* O dangling bond (backed by one Ge) near the interface of GeO2 on Ge(001), 5.0 Å into the amorphous GeO2 from interface 2, total charge 0, reaction: O-H + H′2 → O-H′ + HH′: DFT-r2SCAN (remark: one path at one site in one model; only H's modes are counted; not checked against measurements) forward-barrier shift from zero-point motion with hydrogen -0.023 eV, forward-barrier shift from zero-point motion with deuterium -0.016 eV, zero-point energy correction to the reverse barrier for hydrogen -0.024 eV, zero-point vibrational energy correction to the reverse activation barrier, deuterium isotope -0.017 eV, change in reaction energy due to zero-point energy, for hydrogen 0.001 eV, ZPE correction to the reaction energy (D) 0.000 eV
* the gas-phase reaction cyclo[C(CH3)CH2CH2CHCHCH] → cyclo[C(CH3)CH2CHCHCHCH] + H: a collision-limit estimate on r²SCAN-D4//PBE0-D3(BJ) with Lindemann falloff (remark: not checked against measurements) log10 of an upper bound on the rate constant in s⁻¹ at 300 °C, in 100 Pa of N2 -9.3
* hexagonal Ti5Si3 (P63/mcm), Si_i center: PBEsol + dilute-defect thermodynamics (remark: not checked against measurements) low-T effective defect formation energy, E_f^eff, for the on-stoichiometry crystal 1.46 eV
* Si_ad on free-standing ML h-BN: r²SCAN+rVV10 lowest-energy charge state for a mid-gap Fermi level 0.00 e
* the gas-phase dissociative electron attachment e⁻ + InEt2Cl → InEtCl⁻ + C2H5: PBE0-D3(BJ)//ωB97X-D3(BJ) (remark: not checked against measurements) thermodynamic threshold energy at 0 K 0.33 eV
* alpha-quartz SiO2, F_i–H_i pair, M_tot = 1 μ_B at q = +1, M_tot = 0 μ_B at q = 0, metastable state at q = 0: DD-r²SCAN (remark: such values missed their lab check) emission FWHM at 0 K for electron capture in charge state +1 0.89 eV
* gas-phase reaction Hf(OMe)4 → Hf(OMe)3 + OMe: PBE0-D3(BJ) (remark: not checked against measurements) bond dissociation enthalpy at 298 K 461.8 kJ mol⁻¹, ΔS of reaction at T = 298 K and p = 1 bar 206 J/(mol K)
* gas-phase reaction AlCl2(OiPr) → AlHCl2 + Me2CO: PBE0-D3(BJ) (remark: not checked against measurements) reaction enthalpy at 298 K 177.7 kJ mol⁻¹, ΔS of reaction at T = 298 K and p = 1 bar 178 J/(mol K)
* elementary step AlFI* + * → AlI* + F* on Al3Ta(110) with Al termination: optB88-vdW//rev-vdW-DF2 (remark: this method puts whole depositions too far uphill; the surface itself rearranges) reaction energy with each species adsorbed separately 0.54 eV
* single V atom on freestanding pristine monolayer 1H-WSe2: rev-vdW-DF2 on r²SCAN+rVV10 geometries (remark: the same calculation in r2SCAN+rVV10 missed its lab check; the top is a crossing of two electronic states) energy at the penetration transition state, referenced to the free atom -0.67 eV
* hydroxylated m-ZrO2(-111), OH_br density = 4.5 nm⁻² (br = bridging), reaction O-H* + ZrCp(NMe2)3 → O-Zr(NMe2)3* + CpH (first ligand exchange), lateral cell area of 1.33 nm²: rev-vdW-DF2//r²SCAN+rVV10 (remark: not checked against measurements) net reaction energy including product desorption, from separated reactants to separated products -1.95 eV, energy of reaction from isolated reactants to adsorbed products, before any product desorbs -2.51 eV, desorption energy of the gas-phase product 0.56 eV
* gas-phase dissociation MoMe⁻ → Mo + CH3⁻: ωB97M-V//ωB97X-D3(BJ) (remark: not checked against measurements) ΔE of dissociation at 0 K 2.60 eV
* [FeCl2(H2O)4] (solvent: water), octahedral, S = 2: ωB97M-V/SMD//B3LYP-D4 with no outer waters HOMO level -8.478 eV, lowest unoccupied molecular orbital (LUMO) energy (state may be diffuse) 0.485 eV, continuum solvation free energy ΔG_solv -135.9 kJ mol⁻¹, total dipole moment 6.14 D
* F_S substitution with a neighbouring V_S on the far side of free-standing 1L 2H-MoS2: DFT-HSE06 lowest-energy charge state for a mid-gap Fermi level 0.00 e, maximum stable charge state 1 e, most negative stable charge state -1 e
* gaseous Ni(iPr-dad)2, 10 Pa in 100 Pa of N2, iPr-dad: 1,4-diisopropyl-1,4-diazabutadiene: unimolecular rate theory on ωB97M(2)//PBE0-D3(BJ) (remark: the same calculation in ωB97M-V missed its lab check on main-group rates; the fastest channel needs a change of spin, so may be far slower; a ground state's spin is unsure) decadic logarithm of the maximum total rate coefficient for single-step unimolecular decomposition in s⁻¹ at 100 °C -9.6, decadic logarithm of the maximum total rate coefficient for single-step unimolecular decomposition in s⁻¹ at 200 °C -3.0, decadic logarithm of the maximum total rate coefficient for single-step unimolecular decomposition in s⁻¹ at 300 °C 1.3, decadic logarithm of the maximum total rate coefficient for single-step unimolecular decomposition in s⁻¹ at 400 °C 4.3, lower bound on decomposition temperature T_dec, defined by a total one-step unimolecular rate of 0.01 s⁻¹ 220 °C
* one Sn atom filling a single Ni vacancy 3.8 Å beneath the Si-terminated (111) facet of NiSi2: RPBE on rescaled rev-vdW-DF2 geometries (remark: the same calculation in rev-vdW-DF2 missed its lab check on pure metals; metastable, as a structure with a displaced host atom lies over 1 eV lower) substitution energy (Sn taken from solid α-Sn, Ni returned to ferromagnetic solid Ni) 4.83 eV
* phosphorus–antimony neutral-atom pair in isolation, lowest-energy state found, separate α and β spatial orbitals: scalar-relativistic r²SCAN ⟨S²⟩(R = 0.25 Å) 0.00, ⟨S²⟩(R = 0.3 Å) 0.00, ⟨S²⟩(R = 0.35 Å) 0.00, ⟨S²⟩(R = 0.45 Å) 2.05, ⟨S²⟩(R = 0.5 Å) 2.01, ⟨S²⟩(R = 0.6 Å) 0.00
* gas-phase reaction Al(thd)3 → Al(thd)2 + thd, thd: 2,2,6,6-tetramethyl-3,5-heptanedionato: PBE0-D3(BJ) shortest Al–O bond distance to the departing ligand in the reactant 1.873 Å, longest Al-O bond length to the leaving ligand in the reactant 1.880 Å, overall Wiberg-Mayer bond order between the leaving ligand and the rest of the complex 0.85, q_Bader(LG), reactant (LG = leaving group) -0.87 e, vertical bond dissociation energy, electronic energy only 632 kJ mol⁻¹
* gas-phase dissociative electron attachment e⁻ + Mg(NMe2) → Mg + NMe2⁻: CCSD(T)//ωB97X-D3(BJ) (remark: not checked against measurements) thermodynamic threshold energy at 0 K 0.80 eV
* wurtzite AlN with Y on 33.3% of the cation sites, (0001) film at -2% biaxial strain, one quasi-random Al32Y16N48 cell: DFT-PBEsol (remark: not checked against measurements) √(C33^D/ρ) 7.97 km s⁻¹
* wurtzite AlN (P63mc), interstitial Al, charge +2, spin 1/2, about C3v symmetry, nucleus: Al with 4 N at 1.83 to 2.21 Å and 1 Al at 2.41 Å, 2.41 Å from the atom with the most spin, mean of 3 alike: DFT-HSE06 (remark: this charge is never the stable one; the isotropic part lacks core polarization) aluminum-27 A-tensor principal value closest to zero -8.87 MHz, ²⁷Al principal hyperfine constant Aii (middle in magnitude) -22.5 MHz, ²⁷Al principal hyperfine constant Aii (largest in magnitude) -22.7 MHz
* crystalline InAs (F-43m) containing 6.25 Se_As impurities per hundred As sites (1.1×10²¹ cm⁻³), periodic doping, neutral charge state, lattice vectors held at pristine r2SCAN+rVV10 values, SOC off: HSE06 on r²SCAN geometries (remark: not checked against measurements) VBM energy of the doped crystal relative to the pristine VBM, after alignment at the host cores -0.122 eV, valence-band-edge spectral weight after doping 97 %, atom-projected weight of Se at the valence band edge EV 2.9 %, EC(doped) − EC(undoped) with the host cores aligned -0.171 eV, Bloch spectral weight of the CB edge 99 %, Se-projected weight of the conduction-band edge 2.4 %
* orthorhombic RuP (Pnma): r²SCAN+rVV10//rev-vdW-DF2 (remark: not checked against measurements; has imaginary modes) heat of formation at 298 K from solid ruthenium and black phosphorus, with harmonic phonons -0.640 eV atom⁻¹
* pseudomorphic Ni on Al(100), 2 monolayers: r²SCAN+rVV10 surface work function 4.61 eV, d_min between first-ML atoms and substrate Al 2.44 Å, absolute Hirshfeld spin moment per atom of the top layer 0.89 μ_B, surface d-band center vs. EF, top layer -1.56 eV
* amorphous In-Ga-Zn-O (In:Ga:Zn = 2:2:1), O atom (bonded to 2 In, 1 Ga and 1 Zn; to 1 In, 1 Ga and 1 Zn without the defect; 3.71 Å from the defect) at interstitial H (charge +1; as a hydroxyl; nearest metals Ga at 2.2 Å, Ga at 2.5 Å, Ga at 2.7 Å, In at 2.8 Å and Ga at 3.3 Å): HSE06 on r²SCAN geometries (remark: such values missed their lab check; a learned potential made the glass) ¹⁷O quadrupole coupling constant (C_Q) -2.91 MHz
* interlayer of fluorine (7.8 atoms/nm²) sandwiched between two (001) surfaces of B20-type CoSi, from bottom to top, no twist between close-packed directions: r²SCAN + Landauer transport (remark: this method missed its lab check on sharp joins of pure metals; an idealized interface; sensitive to the cell, as the crystal has few channels) RA_↑ 142 fΩ m², specific resistance for spin-down electrons 519 fΩ m²
* amorphous Si3N4 with surface densities of 4.3 NH2 and 4.3 NH per nm², RuO4 adsorbed on a full inhibitor layer of benzotriazole (bound by benzotriazole + NH2* → C6H4N3* + NH3; 3.4 per nm²), less one molecule per cell,, slab cell with a surface area of 1.16 nm²: r²SCAN+rVV10 (remark: one patch of a glass that a learned potential made; the slab has a lower form) d_min(O_molecule–H_surface) 2.33 Å, h(Ru) of the precursor above the uppermost heavy atom of the unperturbed layer -2.6 Å, net charge of the adsorbed molecule by Bader charge analysis -0.19 e
* gaseous NFCl2, name: dichlorofluoroamine: PBE0-D3(BJ)//ωB97X-D3(BJ) ionization energy without geometry relaxation 10.99 eV
* low-density a-InGaZnO4 (ρ = 5.24 g/cm³), Zn atom (bonded to 4 O; 2.65 Å from the defect) at interstitial H (charge -1; as a hydroxyl; nearest metals Zn at 2.5 Å, In at 2.5 Å, In at 2.6 Å, Zn at 2.6 Å and In at 3.6 Å): LAK on r²SCAN geometries (remark: such values missed their lab check; a learned potential made the glass; metals trap two of the electrons, and in HSE06 such forms are almost never as stable as charge +1; includes a lasting rearrangement of the glass) QCC C_Q for Zn-67 25.8 MHz
* gaseous [GeCl2]2: PBE0-D3(BJ) closest Ge-Cl separation between the central atom and its ligands 2.188 Å, d_max(Ge-Cl), center to ligand 2.461 Å, central Ge atomic charge from intrinsic atomic orbitals 0.57 e, QTAIM charge on the central Ge 1.16 e, separation of the two central atoms 3.383 Å
* parallel-aligned 2L InSe under interlayer sliding from AbbA-BccB to AbbA-CaaC stacking, bottom-up stacking notation, uppercase anions: DFT (LDA) (remark: not checked against measurements) in-plane lattice parameter a constrained to the monolayer value 3.951 Å, change in the electrostatic potential jump, upper minus lower vacuum 28.2 mV, switchable vertical polarization in 2D (half the absolute difference in areal dipole density between the two states) 0.125 pC/m, interlayer sliding barrier 21.16 meV per unit cell, area-normalized sliding barrier 1.565 meV Å⁻², max. interlayer shear stress 353 MPa
* gas-phase reaction AlMe2(OiPr) + H2O → AlMe2(OH) + iPrOH: transition-state theory on r²SCAN-D4//PBE0-D3(BJ) (remark: not checked against measurements; the saddle lies below the separated products; the reactants first form a complex; the barrier from the reactants' complex may be much higher; at the collision or kT/h limit) log10(k′/s⁻¹), with k′ the pseudo-first-order rate constant at 100 Pa co-reactant and 300 °C 6.9, log10(k′/s⁻¹), with k′ the pseudo-first-order rate constant at 100 Pa co-reactant and 400 °C 6.9